With transition-state theory on rev-vdW-DF2//r²SCAN+rVV10, we obtain for the reaction WCl4* + H2 → WHCl3* + HCl on TiN(111) with a complete layer of O on the next layer's N sites and H on every third O, carrying the product of O-H* + WCl5 → O-WCl4* + HCl (at a gas pressure of 10 Pa, in a 0.93 nm² simulation cell) (remark: not checked against measurements; a lower path may exist; the precursor's own reaction is doubtful) a Arrhenius activation energy of the reaction from the adsorbed state (250 °C) of 0.97 eV, a log10 of the rate constant of the reaction from the adsorbed state in s⁻¹ (250 °C) of 3.5, a log10 of the reverse rate constant in s⁻¹ (250 °C) of 12.5 and a log10 of the reaction probability per collision (250 °C) of -13.4.
Calculations on the reaction O-H* + MoCl5 → O-MoCl4* + HCl on aminated monoclinic HfO2(001), with 3.8 bridging NH2 and 3.8 bridging OH per nm² (1.06 nm² cell) with optB88-vdW//r²SCAN+rVV10 (remark: r2SCAN+rVV10 missed its lab check on barriers; the slab has a lower form) yield a transition-state energy (relative to the separated reactants) of -1.22 eV and a largest barrier from a minimum on the path itself of 0.87 eV.
Calculations on the reaction C2H3O2* + NH3 → AcOH + NH2* at a full inhibitor layer of acetic acid (bound by AcOH + OH* → C2H3O2* + H2O; 0.7 per nm²) on amorphous SiO2 with a methylated surface, used as a model of SiOCH, having 2.8 Si-CH3 and 1.4 OH per square nanometer (lateral cell area: 1.45 nm²) with ωB97M-V//r²SCAN+rVV10 (remark: r2SCAN+rVV10 missed its lab check on layers' densities and losses; a higher saddle may lie on the way; one patch of a glass that a learned potential made; the slab may have a lower form) yield an activation barrier (from the adsorbed state) of 0.75 eV and a transition-state energy (relative to the separated reactants) of 0.44 eV.
Calculations on the reaction Ru(dmpd)2 → C14H21Ru* + H* (by C-H scission; Ru(dmpd)2 = bis(2,4-dimethylpentadienyl)ruthenium) on clean Cu(111) (lateral cell area: 1.48 nm²) with RPBE//r²SCAN+rVV10 (remark: not checked against measurements) yield a reaction energy (from the separated reactants to the adsorbed products) of 1.74 eV.
Calculations on the reaction MoOCl4 → MoOCl3* + Cl* at a full inhibitor layer of aniline (bound by aniline → C6H6N* + ½ H2; 2.7 per nm²) on clean W(110) (at a gas pressure of 10 Pa, in a 1.48 nm² simulation cell) with transition-state theory on optB88-vdW//r²SCAN+rVV10 (remark: not checked against measurements; with estimated vibrations) yield a Arrhenius activation energy of the reaction from the adsorbed state (400 °C) of 2.87 eV, a log10 of the rate constant of the reaction from the adsorbed state in s⁻¹ (400 °C) of -8.3, a log10 of the reverse rate constant in s⁻¹ (400 °C) of -9.1 and a log10 of the reaction probability per collision (400 °C) of -4.5.
Calculations on the reaction MoO2Cl2 → MoOCl2* + O* at a full inhibitor layer of aniline (bound by aniline → C6H6N* + ½ H2; 3.3 per nm²) on clean Ru(10-10) (at a gas pressure of 10 Pa, in a 0.92 nm² simulation cell) with transition-state theory on r²SCAN+rVV10 (remark: not checked against measurements; an unconfirmed saddle; r2SCAN+rVV10's magnetism here may be an artefact; the inhibitors move aside, over an unknown barrier; the product can fall back, so it assumes a further step that takes 1 s; with estimated vibrations) yield a log10 of the net rate per site in s⁻¹, ignoring competing reactions (250 °C) of -0.2, a log10 of the net rate per site in s⁻¹, ignoring competing reactions (400 °C) of -3.2 and a log10 of the net rate per site in s⁻¹, ignoring competing reactions (550 °C) of -5.1.
Calculations on the reaction N-H* + Co(iPr-amd)2 → N-Co(iPr-amd)* + HiPr-amd (Co(iPr-amd)2 = bis(N,N'-diisopropylacetamidinato)cobalt) on a-Si3N4 with 4.3 NH2/nm² and 4.3 NH/nm² (at a gas pressure of 10 Pa, in a 2.33 nm² simulation cell) with transition-state theory on ωB97M-V//r²SCAN+rVV10 (remark: not checked against measurements; its edge-sharing tetrahedra may be unusually reactive; one patch of a glass that a learned potential made; the slab has a lower form) yield a Arrhenius activation energy of desorption of the gaseous product (250 °C) of 1.04 eV and a log10 of the rate constant of desorption of the gaseous product in s⁻¹ (250 °C) of 9.3.